DFT results

When monoclinic ordered MgTe$_{0.25}$S$_{0.75}$ (Cm) is calculated with HSE, the mean Te–neighbor distance (4 nearest neighbors) is 2.704 angstrom and the mean S–neighbor distance (4 nearest neighbors) is 2.486 angstrom.

When BaCaZnIn (F-43m) is calculated with LDA, the DOS within ~0.4 eV of E$_{F}$ is 0.772 states/eV per atom.

When a (100) thin film of Ru$_{2}$YGeSi (ca. 8 Å thick, outermost ruthenium exchanged for cobalt) is calculated with SOGGA, the total magnetic moment per atom is 0.08 μ_B/atom.

We ran MACE-MPA-0 (machine-learned potential) on tetragonal GaFe$_{4}$Ti$_{3}$ (P4/mmm) and found that its Voigt–Reuss–Hill shear modulus is 101.4 GPa, its aggregate Young's modulus Y (VRH) is 253.6 GPa, its elastic tensor component C$_{11}$ is 293.1 GPa, its elastic tensor component C$_{12}$ is 106.0 GPa, its elastic tensor component C$_{13}$ is 96.14 GPa and its elastic tensor component C$_{33}$ is 342.3 GPa.

We ran r²SCAN on lanthanum replacing barium in cubic YBaB$_{12}$ (Fm-3m) (1/4 substitution) and found that its length of lattice vector a is 8.320 angstrom, its mean dopant–neighbour distance over the 24 closest atoms is 3.046 angstrom and its relative change in mean atomic volume is -0.946 %.

When orthorhombic Hf$_{2}$N(001) (Pnnm) (film thickness 9.6 Å) is calculated with BEEF-vdW, the DOS within ~0.2 eV of E$_{F}$ is 0.648 states/eV per atom.

When the (110) surface of MgPb4S4Se (C2/m) (11.6 Å film) is calculated with r²SCAN, the ionization energy is 4.87 eV.

We ran HSE on orthorhombic InTiHf$_{3}$(001) (Cmcm) (film thickness 6.5 Å) (remark: doubtful: it includes the strain energy of another functional's geometry) and found that its surface energy σ is 1.77 J m⁻².

When rhombohedral CoLaH$_{6}$ (R-3m) is calculated with r²SCAN, the calculated widest DOS gap near the Fermi level E$_{F}$ is 2.125 eV and the calculated HOMO-LUMO gap is 2.125 eV.

We ran HSE on monoclinic Zn$_{4}$Cu$_{2}$Y$_{3}$(110) (C2/m) (film thickness 7.9 Å) and found that its E$_{vac}$ − E$_{F}$ is 3.56 eV.

When palladium replacing copper in tetragonal CuNiSc (I4mm) (1/9 substitution) is calculated with r²SCAN, the DOS within ~0.4 eV of E$_{F}$ is 0.682 states/eV per atom.

We ran GGA-PBEsol on orthorhombic Sc$_{5}$AsSe$_{4}$(100) (Immm) (film thickness 5.7 Å) and found that its ⟨d$_{NN}$⟩ is 2.625 angstrom, its geometric slab thickness excluding atomic radii is 4.142 angstrom and its closest atom–atom distance is 2.536 angstrom.

We ran PBEsol+DMFT on trigonal CrZrGe (P31m) and found that its largest persistent d-electron local moment in the paramagnet is 2.254 Bohr magnetons and its largest instantaneous d-shell magnetic moment is 2.950 Bohr magnetons.

When monoclinic Ru$_{2}$Y$_{5}$O$_{12}$ (C2/m) is calculated with r²SCAN (remark: doubtful: it includes the strain energy of another functional's geometry), the formation energy from the elements is -3.07 eV atom⁻¹.

When rhombohedral Ga$_{3}$In$_{2}$AsSb$_{4}$(11-20) (R3m) (film thickness 6.6 Å) is calculated with HSE, the ionization energy is 5.02 eV.

When M-NbGdO$_{4}$ is calculated with r²SCAN, the maximum spin magnetic moment on a single atom is 6.750 Bohr magnetons.

We ran rMS-RPBEl on Sr substituting for Ti in LiNbO3-type MgTiO3 (R3c) (1 in 8) (remark: doubtful: it includes the strain energy of another functional's geometry) and found that its energy of substitution is 6.82 eV.

We ran HSE on monoclinic TaSiC$_{2}$(010) (Cm) (film thickness 6.5 Å) (remark: doubtful) and found that its conduction band minimum below the vacuum level is 3.73 eV.

We ran HSE12 on the neutral carbon interstitial in triclinic Sc$_{3}$Se (P1) (supercell of 32 atoms) and found that its DOS within ~0.4 eV of E$_{F}$ is 0.602 states/eV per atom.

When trigonal CrMo$_{2}$VN$_{4}$ (P3m1) is calculated with GGA-PBEsol, the elastic tensor component C$_{33}$ is 830.3 GPa, the elastic tensor component C$_{44}$ is 264.0 GPa, the Voigt-Reuss-Hill Poisson ratio ν$_{VRH}$ is 0.222, the speed of sound (longitudinal, polycrystalline) is 9.378 km s⁻¹, the isotropic aggregate V$_{S}$ is 5.609 km s⁻¹ and the Debye temperature Θ$_{D}$ from the average sound velocity is 888.8 K.

When triclinic Al$_{3}$Ag$_{7}$ (P-1) is calculated with GGA-PBEsol, the frequency of the lowest Γ-point optical mode (negative values denote imaginary frequencies) is 53.37 1/cm.

When bromine replacing tellurium in tetragonal AuCo$_{2}$Te$_{4}$ (I4$_{1}$/amd) (1/16 substitution) is calculated with r²SCAN, the energy of substitution is 0.12 eV.

We ran SG4 on the (11-20) surface of CsScGeBr6 (P312) (3.5 Å film) and found that its conduction band minimum below the vacuum level is 3.43 eV.

When monoclinic Zn$_{4}$MgCdO$_{6}$ (Cm) is calculated with r²SCAN, the calculated band gap is 1.22 eV.